Computed values

DFT (PBEsol) gives LaY3Al4O12 (Im-3m) (remark: doubtful: the cell and its end members may not have kept one structure) an alloy formation enthalpy from the Pm-3m parent compounds LaAlO3 and YAlO3 of 2.873 meV per atom.